Computed values

## Bi2RuFeO6 (space group R3), -1.5% uniaxial strain along [0001]
GGA-PBE results
average DOS within approximately ±0.2 eV of the Fermi level: 0.660 states/eV per atom
electron spin polarization in an energy window around E_F: 38.10 %
maximum atom-resolved spin moment: 3.493 μB
strain-induced change in total energy: 0.710 meV atom⁻¹
σ (uniaxial, tension positive): -0.925 GPa

## InGa2As3 (space group P3m1)
GGA-PBEsol results
crystallographic density D_x: 5.404 g/cm3
⟨d_NN⟩: 2.479 Å
lattice parameter along the a axis: 4.104 Å
lattice parameter c: 10.09 Å
average distance from the As site to its 4 nearest neighbors: 2.518 Å